Relaxed structures from a DFT study of these cases:
- Pt on Si's site with added H near the interface of SiO2 on Si(001) (model 3)
- Pt on Si's site near the interface of SiO2 on Si(001) (model 3)

They can include metastable forms and reference structures, such as a clean host or a free molecule. Learned potentials proposed many of the starting structures, and made any amorphous part.

A periodic cell (H7O69PtSi132, charge +1), relaxed in HSE06:
209
Lattice="10.8886 0 0 0 10.8886 0 0.5359 0.1607 30.0152" pbc="T T T"
O 2.834 8.161 0.185
O 8.332 2.684 0.279
Si 4.415 4.102 0.644
Si 1.678 7.073 0.627
Si 3.949 9.286 0.649
Si 1.302 1.245 0.732
Si 7.259 1.543 0.789
Si 7.475 7.347 0.796
Si 9.157 9.078 0.757
Si 9.451 3.748 0.853
Si 2.84 5.391 1.871
Si 8.339 5.486 1.994
Si 0.104 8.177 1.979
Si 5.595 8.177 1.958
Si 2.837 10.881 1.993
Si 5.682 2.746 2.062
Si 8.309 10.816 2.105
Si 0.065 2.585 2.187
Si 4.242 1.353 3.334
Si 1.509 4.053 3.328
Si 4.241 6.732 3.277
Si 6.994 4.123 3.413
Si 9.734 6.757 3.386
Si 1.468 9.526 3.363
Si 6.859 9.532 3.416
Si 9.648 1.228 3.522
Si 2.866 8.112 4.644
Si 2.871 2.701 4.695
Si 0.181 5.395 4.738
Si 5.569 5.428 4.729
Si 8.294 8.129 4.69
Si 8.309 2.692 4.761
Si 0.156 10.806 4.821
Si 5.546 10.893 4.765
Si 1.52 1.335 6.084
Si 6.933 1.343 6.111
Si 9.701 4.03 6.091
Si 4.217 4.055 6.081
Si 1.534 6.772 6.069
Si 6.948 6.776 6.073
Si 9.644 9.45 6.11
Si 4.191 9.477 6.057
Si 5.577 2.704 7.441
Si 8.316 5.393 7.411
Si 0.144 8.1 7.433
Si 5.571 8.131 7.418
Si 2.851 10.838 7.426
Si 0.159 2.671 7.456
Si 2.863 5.414 7.453
Si 8.301 10.842 7.451
Si 4.216 1.323 8.757
Si 9.675 1.309 8.807
Si 1.511 4.031 8.814
Si 6.961 4.049 8.787
Si 9.685 6.724 8.78
Si 4.225 6.781 8.809
Si 1.488 9.48 8.787
Si 6.925 9.47 8.791
Si 2.901 2.675 10.148
Si 5.601 5.405 10.139
Si 8.31 8.076 10.107
Si 5.551 10.853 10.104
Si 8.3 2.674 10.15
Si 11.026 5.38 10.167
Si 2.846 8.142 10.167
Si 11.034 10.83 10.16
Si 1.538 1.314 11.486
Si 6.901 1.3 11.46
Si 4.29 4.03 11.51
Si 9.648 4.022 11.537
Si 1.52 6.722 11.517
Si 6.94 6.748 11.522
Si 9.649 9.424 11.458
Si 4.195 9.551 11.501
Si 8.231 10.766 12.75
Si 11.085 2.678 12.819
Si 10.966 8.038 12.822
Si 5.601 8.202 12.79
Si 5.688 2.698 12.902
Si 2.949 5.391 12.868
Si 8.278 5.363 12.935
Si 2.881 10.913 12.923
Si 9.598 1.275 13.968
Si 1.453 9.418 14.088
Si 1.562 4.043 14.193
Si 4.304 6.865 14.162
Si 6.891 9.508 14.235
Si 4.245 1.419 14.346
Si 9.623 6.75 14.32
Pt 6.768 4.208 14.383
Si 8.333 2.652 15.351
Si 10.885 10.738 15.358
Si 2.824 8.149 15.516
H 7.272 5.26 15.637
Si 11.094 5.375 15.55
Si 8.24 8.185 15.636
Si 5.571 10.883 15.643
Si 3.042 2.979 15.718
Si 5.746 5.96 15.854
O 1.027 0.887 16.081
Si 10.027 3.634 16.666
Si 7.241 1.165 16.861
Si 4.199 4.606 16.897
Si 1.768 6.545 16.877
Si 3.979 9.649 16.872
Si 9.39 9.767 16.864
Si 0.775 2.03 17.202
O 2.287 2.638 17.188
O 2.991 5.595 17.413
Si 6.904 7.313 17.391
O 8.355 10.952 17.352
H 3.027 10.609 17.49
H 9.544 4.034 17.999
O 6.801 2.071 18.135
O 4.979 3.977 18.165
O 1.043 7.22 18.16
O 9.972 9.008 18.188
O 11.148 1.295 18.538
Si 5.339 8.676 18.461
Si 6.315 3.422 18.88
O 7.505 4.531 18.886
O 9.544 6.465 18.937
Si 10.602 7.704 18.931
Si 7.973 6.071 19.175
O 5.905 9.972 19.287
O 4.762 7.621 19.578
Si 10.916 1.298 20.14
O 5.885 3.076 20.375
O 11.036 8.176 20.406
O 9.336 1.259 20.542
O 0.707 2.652 20.656
O 0.688 10.815 20.709
O 7.75 6.333 20.764
Si 5.628 10.48 20.807
O 4.604 0.83 20.868
O 3.287 3.065 20.989
Si 4.584 7.721 21.196
Si 4.715 2.395 21.259
O 1.595 5.018 21.432
Si 10.919 9.481 21.36
O 7.034 10.982 21.386
O 3.064 7.305 21.529
Si 8.599 0.306 21.642
Si 1.807 3.401 21.565
O 4.959 9.244 21.615
O 9.337 9.757 21.588
O 5.553 6.722 21.997
Si 7.04 6.138 22.216
Si 2.34 6.118 22.357
O 6.994 4.582 22.669
O 5.201 2.591 22.783
O 0.759 9.203 22.759
O 1.564 2.834 23.05
O 8.765 0.956 23.099
O 3.474 5.284 23.149
O 1.346 6.754 23.446
O 7.763 6.981 23.387
Si 6.21 3.53 23.632
H 1.99 3.24 23.809
Si 0.677 8.128 23.96
O 10.045 7.805 24.312
Si 8.084 1.209 24.534
O 7.204 2.565 24.453
O 5.343 4.384 24.695
Si 3.915 5.126 24.685
Si 8.616 7.244 24.739
O 7.172 10.809 24.945
O 1.411 8.718 25.248
O 2.745 4.195 25.322
O 4.03 6.571 25.374
O 8.77 5.84 25.545
O 9.299 1.439 25.569
O 7.955 8.378 25.691
O 5.439 8.815 25.752
Si 6.876 9.557 25.944
H 2.877 10.654 25.941
O 0.757 2.672 26.175
Si 4.534 7.659 26.459
Si 2.167 9.478 26.455
Si 2.031 3.555 26.623
Si 10.155 2.233 26.673
O 9.371 3.619 27.009
Si 8.982 5.196 27.015
O 3.241 8.412 27.077
O 3.12 2.617 27.353
O 5.3 4.137 27.445
O 6.919 10.179 27.444
O 1.615 4.767 27.593
O 5.381 6.822 27.569
O 1.087 9.963 27.561
O 5.363 1.433 27.78
O 7.599 5.369 27.824
O 10.181 6.024 27.75
O 10.353 1.188 27.904
Si 4.567 2.812 28.036
Si 6.021 5.436 28.116
Si 6.149 0.219 28.518
Si 0.584 5.506 28.584
Si 11.021 10.759 28.589
O 9.923 9.726 29.201
O 1.401 6.687 29.322
O 5.11 10.173 29.339
H 7.728 7.257 29.382
O 7.214 0.91 29.507
O 4.404 3.115 29.62
O 10.927 4.426 29.647
O 5.782 5.338 29.725
H 2.394 2.333 29.765
O 0.954 0.316 29.905

A periodic cell (H7O69PtSi132, net moment 1 μB), relaxed in HSE06:
209
Lattice="10.8886 0 0 0 10.8886 0 0.5359 0.1607 30.0152" pbc="T T T"
O 2.856 8.173 0.168
O 8.355 2.698 0.261
Si 4.436 4.107 0.641
Si 1.701 7.087 0.619
Si 1.327 1.257 0.723
Si 3.966 9.297 0.651
Si 7.286 1.555 0.779
Si 9.47 3.763 0.846
Si 7.5 7.364 0.793
Si 9.184 9.089 0.761
Si 2.866 5.407 1.86
Si 8.366 5.503 1.986
Si 0.136 8.195 1.976
Si 5.621 8.194 1.953
Si 2.863 10.897 1.987
Si 5.714 2.759 2.052
Si 8.342 10.837 2.099
Si 0.092 2.604 2.172
Si 4.274 1.367 3.321
Si 1.538 4.073 3.316
Si 4.27 6.748 3.271
Si 7.025 4.141 3.401
Si 9.765 6.774 3.376
Si 1.498 9.546 3.361
Si 6.889 9.552 3.406
Si 9.681 1.252 3.517
Si 2.902 8.135 4.64
Si 2.911 2.726 4.673
Si 0.216 5.418 4.728
Si 5.604 5.446 4.72
Si 8.331 8.153 4.675
Si 5.582 0.028 4.755
Si 8.344 2.722 4.755
Si 0.194 10.836 4.818
Si 1.571 1.371 6.069
Si 6.966 1.373 6.097
Si 4.252 4.072 6.069
Si 9.74 4.061 6.086
Si 1.568 6.794 6.061
Si 6.991 6.796 6.056
Si 4.234 9.5 6.051
Si 9.678 9.476 6.096
Si 0.218 2.713 7.44
Si 5.615 2.729 7.436
Si 2.904 5.433 7.437
Si 8.361 5.43 7.409
Si 0.178 8.129 7.42
Si 5.621 8.149 7.401
Si 2.903 10.88 7.414
Si 8.338 10.878 7.43
Si 4.266 1.35 8.771
Si 9.733 1.347 8.767
Si 1.555 4.076 8.821
Si 7 4.08 8.773
Si 4.275 6.792 8.784
Si 9.724 6.768 8.787
Si 1.528 9.523 8.752
Si 6.974 9.497 8.765
Si 8.379 2.717 10.105
Si 5.647 5.433 10.137
Si 8.348 8.132 10.112
Si 2.896 8.179 10.102
Si 0.184 10.864 10.13
Si 5.615 10.86 10.099
Si 2.945 2.714 10.154
Si 0.184 5.434 10.178
Si 7.031 1.297 11.396
Si 1.565 1.335 11.468
Si 4.362 4.038 11.522
Si 9.667 4.093 11.525
Si 1.579 6.825 11.493
Si 6.988 6.795 11.505
Si 4.234 9.541 11.472
Si 9.713 9.473 11.465
Si 5.816 2.643 12.82
Si 11.087 2.706 12.775
Si 3.01 5.489 12.81
Si 5.613 8.195 12.803
Si 8.338 10.823 12.786
Si 8.274 5.417 12.935
Si 11.047 8.137 12.854
Si 2.888 10.874 12.874
Si 1.57 4.13 14.046
Si 4.374 1.315 14.125
Si 9.659 1.363 14.071
Si 9.664 6.803 14.238
Si 1.488 9.508 14.201
Si 6.935 9.53 14.196
Pt 6.79 4.223 14.314
Si 4.339 6.871 14.253
H 4.502 4.139 14.671
Si 3.41 3.179 15.133
Si 8.286 2.735 15.385
Si 11.087 5.397 15.465
Si 11.036 10.954 15.516
Si 6.154 5.996 15.628
Si 2.85 8.148 15.565
Si 8.303 8.222 15.59
Si 5.607 10.886 15.607
O 1.166 1.136 16.284
Si 10.005 3.731 16.671
Si 7.245 1.2 16.839
Si 1.713 6.515 16.848
Si 4.021 9.674 16.871
Si 9.429 9.841 16.89
Si 3.289 3.861 17.336
Si 0.756 2.227 17.433
O 2.808 5.421 17.392
Si 6.931 7.322 17.369
O 8.324 10.959 17.374
H 3.092 10.645 17.509
O 2.122 2.928 18.016
H 9.508 4.252 17.956
O 6.692 2.06 18.117
O 4.748 3.855 18.051
O 0.977 7.191 18.135
O 9.926 9 18.207
Si 5.356 8.665 18.449
O 10.928 1.348 18.593
Si 6.123 3.411 18.795
O 7.28 4.56 18.822
Si 10.545 7.671 18.916
O 9.489 6.43 18.952
Si 7.902 6.05 19.137
O 5.943 9.915 19.344
O 4.752 7.59 19.546
Si 10.761 1.274 20.19
O 5.705 3.107 20.314
O 10.988 8.13 20.402
O 9.189 1.197 20.6
O 7.702 6.287 20.739
O 0.571 10.786 20.7
O 4.567 0.79 20.847
O 0.548 2.6 20.782
Si 5.574 10.425 20.837
O 3.159 2.959 21.058
Si 4.629 2.355 21.247
Si 4.532 7.672 21.155
Si 10.848 9.432 21.349
O 1.518 4.957 21.468
O 3.015 7.219 21.463
O 6.94 10.897 21.534
Si 1.692 3.337 21.636
O 4.841 9.2 21.608
O 9.264 9.674 21.612
Si 8.516 0.217 21.707
O 5.511 6.697 21.981
Si 6.996 6.104 22.187
Si 2.298 6.07 22.343
O 6.955 4.547 22.639
O 0.726 9.178 22.736
O 5.175 2.55 22.755
O 1.469 2.825 23.144
O 3.447 5.251 23.134
O 8.77 0.866 23.153
O 1.341 6.739 23.447
O 7.718 6.938 23.372
Si 6.181 3.491 23.6
H 1.935 3.242 23.873
Si 0.647 8.108 23.939
O 10.011 7.775 24.268
O 7.189 2.539 24.421
Si 8.07 1.19 24.56
O 5.318 4.342 24.671
Si 3.903 5.106 24.665
Si 8.585 7.218 24.71
O 7.144 10.808 24.986
O 1.356 8.705 25.241
O 2.731 4.193 25.323
O 4.043 6.554 25.344
O 8.764 5.825 25.53
O 9.277 1.452 25.596
O 7.933 8.356 25.666
O 5.421 8.812 25.763
H 2.874 10.614 25.893
Si 6.864 9.538 25.958
O 0.758 2.673 26.201
Si 4.519 7.64 26.445
Si 2.147 9.459 26.429
Si 2.039 3.554 26.636
Si 10.152 2.24 26.692
O 9.373 3.628 27.021
Si 8.992 5.207 27.01
O 3.208 8.377 27.046
O 3.144 2.619 27.346
O 5.333 4.13 27.433
O 1.093 9.979 27.542
O 6.929 10.146 27.462
O 1.641 4.774 27.601
O 5.367 6.81 27.557
O 10.205 6.036 27.721
O 5.389 1.43 27.766
O 7.612 5.398 27.819
O 10.353 1.192 27.916
Si 4.593 2.809 28.029
Si 6.033 5.438 28.109
Si 6.169 0.218 28.52
Si 0.6 5.523 28.577
Si 11.037 10.764 28.589
O 9.947 9.726 29.198
O 1.413 6.707 29.312
O 5.119 10.19 29.338
H 7.757 7.28 29.376
O 7.24 0.917 29.495
O 4.431 3.117 29.609
O 10.934 4.445 29.63
H 2.414 2.338 29.745
O 5.799 5.343 29.714
O 0.984 0.322 29.893

A periodic cell (H7O69PtSi132, net moment 1 μB), relaxed in HSE06:
209
Lattice="10.8886 0 0 0 10.8886 0 0.5359 0.1607 30.0152" pbc="T T T"
O 2.84 8.171 0.179
O 8.336 2.694 0.275
Si 4.424 4.108 0.643
Si 1.685 7.082 0.628
Si 1.31 1.261 0.729
Si 3.954 9.295 0.651
Si 7.265 1.551 0.79
Si 7.484 7.363 0.799
Si 9.168 9.091 0.764
Si 9.453 3.759 0.856
Si 2.849 5.401 1.87
Si 8.348 5.501 1.994
Si 0.114 8.189 1.984
Si 5.603 8.191 1.961
Si 2.844 10.895 1.991
Si 5.691 2.757 2.065
Si 8.319 10.83 2.11
Si 0.07 2.597 2.186
Si 4.246 1.366 3.336
Si 1.516 4.066 3.33
Si 4.249 6.746 3.28
Si 7.004 4.143 3.412
Si 9.741 6.772 3.392
Si 1.476 9.542 3.366
Si 6.865 9.548 3.421
Si 9.655 1.247 3.527
Si 2.876 8.13 4.648
Si 2.879 2.717 4.699
Si 0.191 5.412 4.744
Si 5.581 5.446 4.732
Si 8.302 8.148 4.697
Si 8.317 2.716 4.765
Si 0.164 10.826 4.825
Si 5.553 10.911 4.77
Si 1.526 1.353 6.093
Si 6.938 1.371 6.111
Si 4.232 4.071 6.081
Si 9.71 4.052 6.101
Si 1.546 6.79 6.073
Si 6.955 6.797 6.083
Si 4.199 9.495 6.066
Si 9.651 9.475 6.115
Si 8.323 5.415 7.423
Si 0.153 8.122 7.432
Si 5.58 8.154 7.431
Si 2.859 10.86 7.438
Si 0.168 2.693 7.468
Si 5.587 2.725 7.453
Si 2.886 5.431 7.451
Si 8.303 10.876 7.451
Si 4.226 1.344 8.775
Si 9.67 1.342 8.82
Si 1.538 4.054 8.813
Si 6.967 4.071 8.805
Si 4.242 6.792 8.821
Si 9.695 6.755 8.781
Si 1.492 9.501 8.793
Si 6.934 9.51 8.796
Si 11.045 5.396 10.148
Si 8.308 8.111 10.1
Si 5.556 10.88 10.133
Si 2.912 2.694 10.169
Si 8.312 2.715 10.186
Si 5.626 5.434 10.171
Si 2.855 8.157 10.165
Si 11.03 10.855 10.16
Si 1.533 1.328 11.494
Si 6.904 1.342 11.5
Si 4.305 4.056 11.543
Si 9.676 4.094 11.54
Si 1.521 6.744 11.504
Si 7 6.776 11.529
Si 9.648 9.453 11.458
Si 4.196 9.556 11.517
Si 11.078 2.702 12.818
Si 10.969 8.058 12.813
Si 5.6 8.185 12.792
Si 8.225 10.782 12.766
Si 2.928 5.412 12.867
Si 2.84 10.89 12.933
Si 5.6 2.659 12.974
Si 8.28 5.372 12.97
Si 9.605 1.291 13.976
Si 1.429 9.412 14.102
Si 1.562 4.049 14.204
Si 4.295 6.849 14.169
Si 6.875 9.509 14.237
Si 9.636 6.781 14.279
Si 4.165 1.386 14.356
Pt 6.8 4.162 14.396
Si 8.32 2.633 15.385
H 5.781 3.384 15.395
Si 10.858 10.732 15.378
Si 11.078 5.397 15.528
Si 2.816 8.133 15.514
Si 8.245 8.178 15.616
Si 5.551 10.889 15.639
Si 3.041 2.998 15.746
Si 5.713 5.811 15.787
O 1.015 0.866 16.099
Si 10.027 3.654 16.651
Si 7.227 1.166 16.857
Si 4.136 4.67 16.948
Si 1.729 6.551 16.884
Si 3.99 9.616 16.869
Si 9.343 9.762 16.882
Si 0.758 2.031 17.193
O 2.269 2.627 17.204
Si 6.911 7.197 17.292
O 8.301 10.927 17.391
O 2.883 5.579 17.51
H 3.053 10.551 17.549
H 9.556 4.04 17.993
O 6.723 2.06 18.124
O 0.996 7.273 18.137
O 4.929 4.021 18.215
O 9.903 9.015 18.228
Si 5.364 8.586 18.41
O 11.117 1.302 18.533
Si 6.269 3.418 18.87
O 7.494 4.489 18.902
O 9.531 6.444 18.95
Si 10.559 7.706 18.931
Si 7.956 6.039 19.143
O 5.937 9.878 19.26
O 4.782 7.548 19.55
Si 10.889 1.278 20.128
O 5.863 3.059 20.377
O 11.012 8.153 20.416
O 9.311 1.227 20.531
O 0.675 2.62 20.682
O 7.718 6.32 20.737
O 0.668 10.796 20.694
O 4.616 0.785 20.82
Si 5.629 10.423 20.758
O 3.264 2.994 21.017
Si 4.71 2.344 21.244
Si 4.577 7.677 21.157
O 1.587 4.977 21.426
Si 10.91 9.463 21.356
O 7.021 10.926 21.376
O 3.052 7.266 21.489
Si 8.58 0.278 21.633
Si 1.788 3.36 21.575
O 4.935 9.204 21.575
O 9.334 9.737 21.615
O 5.532 6.693 21.999
Si 7.023 6.112 22.19
Si 2.33 6.091 22.331
O 6.98 4.556 22.652
O 5.206 2.534 22.774
O 0.768 9.195 22.752
O 8.739 0.951 23.082
O 1.536 2.822 23.073
O 3.463 5.267 23.137
O 1.341 6.736 23.422
O 7.749 6.951 23.371
Si 6.199 3.5 23.61
H 1.97 3.24 23.82
Si 0.671 8.109 23.939
O 10.034 7.788 24.278
Si 8.084 1.207 24.524
O 7.2 2.559 24.455
O 5.328 4.353 24.674
Si 3.914 5.118 24.668
Si 8.607 7.229 24.713
O 7.179 10.806 24.952
O 1.391 8.681 25.247
O 2.739 4.207 25.325
O 4.052 6.565 25.352
O 9.311 1.445 25.546
O 8.773 5.833 25.533
O 7.952 8.365 25.671
O 5.44 8.819 25.754
Si 6.883 9.551 25.942
H 2.864 10.624 25.904
O 0.766 2.675 26.181
Si 4.539 7.652 26.445
Si 2.157 9.456 26.437
Si 2.041 3.557 26.628
Si 10.16 2.233 26.662
O 9.373 3.617 26.999
Si 8.991 5.196 27.005
O 3.237 8.394 27.058
O 3.138 2.618 27.344
O 5.323 4.133 27.436
O 6.931 10.17 27.444
O 1.089 9.958 27.547
O 1.633 4.764 27.607
O 5.386 6.817 27.557
O 10.199 6.023 27.729
O 5.378 1.431 27.774
O 7.613 5.378 27.819
O 10.351 1.181 27.887
Si 4.585 2.812 28.03
Si 6.034 5.436 28.11
Si 6.162 0.217 28.517
Si 0.592 5.511 28.584
Si 11.031 10.761 28.58
O 9.938 9.733 29.204
O 1.403 6.696 29.321
O 5.118 10.176 29.334
H 7.738 7.276 29.383
O 7.225 0.913 29.505
O 4.421 3.119 29.612
O 10.923 4.435 29.64
O 5.792 5.341 29.717
H 2.404 2.36 29.771
O 0.978 0.335 29.878

A periodic cell (H7O69PtSi132, charge -1), relaxed in HSE06:
209
Lattice="10.8886 0 0 0 10.8886 0 0.5359 0.1607 30.0152" pbc="T T T"
O 2.842 8.159 0.176
O 8.339 2.681 0.274
Si 4.424 4.103 0.647
Si 1.687 7.071 0.634
Si 1.311 1.248 0.736
Si 3.956 9.283 0.654
Si 7.265 1.542 0.793
Si 7.486 7.35 0.8
Si 9.168 9.08 0.763
Si 9.456 3.746 0.859
Si 2.85 5.389 1.876
Si 8.349 5.487 1.997
Si 0.114 8.176 1.985
Si 5.604 8.177 1.964
Si 2.844 10.879 1.995
Si 5.689 2.744 2.065
Si 8.316 10.817 2.111
Si 0.07 2.583 2.19
Si 4.248 1.35 3.339
Si 1.518 4.051 3.336
Si 4.252 6.73 3.286
Si 7.005 4.123 3.413
Si 9.744 6.757 3.394
Si 1.477 9.524 3.37
Si 6.867 9.531 3.425
Si 9.655 1.23 3.53
Si 2.88 2.699 4.705
Si 0.191 5.395 4.748
Si 5.581 5.422 4.735
Si 2.876 8.111 4.653
Si 8.303 8.128 4.701
Si 8.316 2.696 4.769
Si 0.163 10.806 4.828
Si 5.553 10.893 4.774
Si 1.526 1.333 6.096
Si 6.939 1.35 6.118
Si 4.232 4.05 6.09
Si 9.709 4.031 6.104
Si 1.547 6.77 6.081
Si 6.959 6.769 6.082
Si 4.2 9.474 6.07
Si 9.652 9.454 6.121
Si 8.325 5.391 7.431
Si 0.152 8.099 7.441
Si 5.58 8.12 7.426
Si 2.859 10.839 7.44
Si 0.167 2.672 7.469
Si 5.588 2.703 7.463
Si 2.883 5.408 7.462
Si 8.303 10.851 7.458
Si 4.224 1.317 8.78
Si 9.669 1.323 8.824
Si 1.531 4.03 8.821
Si 6.968 4.049 8.816
Si 9.698 6.728 8.794
Si 4.245 6.767 8.83
Si 1.494 9.48 8.799
Si 6.933 9.467 8.788
Si 8.305 8.08 10.112
Si 5.555 10.828 10.115
Si 2.915 2.679 10.173
Si 8.311 2.687 10.194
Si 5.624 5.408 10.184
Si 11.041 5.367 10.169
Si 2.856 8.133 10.17
Si 11.032 10.835 10.162
Si 1.536 1.31 11.495
Si 6.889 1.284 11.467
Si 1.535 6.714 11.518
Si 9.655 9.425 11.459
Si 4.194 9.528 11.527
Si 4.32 4.008 11.554
Si 9.654 4.08 11.567
Si 7 6.745 11.553
Si 11.079 2.685 12.817
Si 10.977 8.036 12.815
Si 5.595 8.158 12.808
Si 8.234 10.763 12.752
Si 5.66 2.612 12.95
Si 2.965 5.396 12.879
Si 2.839 10.875 12.937
Si 8.257 5.341 13.019
Si 9.585 1.294 13.977
Si 1.42 9.404 14.104
Si 1.565 4.048 14.195
Si 4.322 6.825 14.225
Si 6.875 9.505 14.229
Si 4.176 1.39 14.323
Si 9.629 6.771 14.276
Pt 6.711 4.159 14.396
Si 8.28 2.672 15.323
H 5.66 3.38 15.352
Si 10.856 10.742 15.358
Si 11.082 5.396 15.525
Si 2.816 8.134 15.5
Si 8.248 8.187 15.614
Si 5.548 10.896 15.624
Si 3.064 3.024 15.733
Si 5.805 5.818 15.84
O 1.019 0.866 16.091
Si 10.004 3.645 16.615
Si 7.23 1.196 16.82
Si 4.162 4.71 16.947
Si 1.734 6.559 16.875
Si 3.987 9.623 16.857
Si 9.343 9.785 16.861
Si 0.76 2.05 17.161
O 2.274 2.642 17.182
Si 6.906 7.265 17.323
O 8.307 10.961 17.367
O 2.889 5.598 17.516
H 3.049 10.569 17.524
H 9.549 4.038 17.964
O 6.732 2.089 18.099
O 0.993 7.29 18.127
O 4.903 4.024 18.239
O 9.896 9.038 18.221
Si 5.369 8.634 18.415
O 11.13 1.335 18.523
Si 6.267 3.437 18.854
O 7.48 4.522 18.908
Si 10.555 7.726 18.911
O 9.533 6.46 18.954
Si 7.949 6.073 19.133
O 5.911 9.936 19.279
O 4.788 7.595 19.567
Si 10.891 1.306 20.108
O 5.88 3.053 20.37
O 11.01 8.176 20.402
O 9.313 1.258 20.525
O 0.675 2.643 20.683
O 7.728 6.343 20.742
O 0.663 10.823 20.688
Si 5.619 10.457 20.778
O 4.592 0.806 20.865
O 3.271 3.036 21.007
Si 4.712 2.374 21.239
Si 4.59 7.708 21.168
Si 10.902 9.486 21.335
O 1.588 5.007 21.423
O 7.014 10.971 21.389
O 3.065 7.297 21.508
Si 8.578 0.308 21.621
Si 1.791 3.388 21.562
O 4.953 9.229 21.609
O 9.325 9.763 21.601
O 5.539 6.714 22.012
Si 7.034 6.135 22.186
Si 2.334 6.116 22.328
O 6.993 4.58 22.659
O 0.752 9.217 22.739
O 5.196 2.578 22.773
O 8.747 0.969 23.08
O 1.545 2.852 23.064
O 3.459 5.283 23.141
O 1.341 6.758 23.421
O 7.762 6.969 23.373
Si 6.202 3.526 23.608
H 1.997 3.264 23.804
Si 0.674 8.135 23.928
O 10.045 7.811 24.299
Si 8.08 1.218 24.516
O 7.194 2.57 24.451
O 5.336 4.381 24.678
Si 3.915 5.13 24.667
Si 8.616 7.243 24.715
O 7.177 10.815 24.947
O 1.411 8.716 25.225
O 2.747 4.209 25.326
O 4.039 6.576 25.357
O 9.303 1.452 25.547
O 8.782 5.846 25.535
O 7.953 8.376 25.675
O 5.441 8.823 25.755
Si 6.882 9.56 25.938
H 2.877 10.647 25.928
O 0.764 2.674 26.177
Si 4.536 7.659 26.448
Si 2.162 9.472 26.436
Si 2.039 3.558 26.622
Si 10.158 2.235 26.66
O 9.375 3.622 26.996
Si 8.991 5.202 27.005
O 3.236 8.405 27.06
O 3.133 2.618 27.342
O 5.318 4.131 27.434
O 6.928 10.177 27.44
O 1.08 9.96 27.538
O 1.625 4.764 27.599
O 5.38 6.817 27.557
O 10.194 6.024 27.741
O 5.369 1.427 27.777
O 7.606 5.378 27.81
O 10.348 1.181 27.884
Si 4.579 2.811 28.032
Si 6.029 5.434 28.109
Si 6.158 0.214 28.52
Si 0.59 5.504 28.589
Si 11.026 10.76 28.579
O 9.935 9.729 29.201
O 1.407 6.685 29.323
O 5.119 10.166 29.334
H 7.739 7.264 29.384
O 7.224 0.912 29.501
O 4.415 3.12 29.61
O 10.924 4.42 29.638
O 5.791 5.335 29.714
H 2.409 2.344 29.778
O 0.977 0.33 29.873
